{"compound": "NiCr2TcO6", "space_group": "R3", "method": "r2SCAN+U", "shear modulus μ [GPa]": 103, "Young's modulus of elasticity [GPa]": 267}
{"compound": "FeNiSi2", "space_group": "P21", "method": "r2SCAN", "shear modulus μ [GPa]": 127, "Young's modulus of elasticity [GPa]": 315}
{"compound": "Cr2MnSb3", "space_group": "P6_3/mcm", "method": "r2SCAN", "shear modulus μ [GPa]": 38, "Young's modulus of elasticity [GPa]": 96}
{"compound": "Pt2TiO6", "space_group": "P42/mnm", "system": "no spin", "method": "r2SCAN+U", "shear modulus μ [GPa]": 85.1, "Young's modulus of elasticity [GPa]": 230}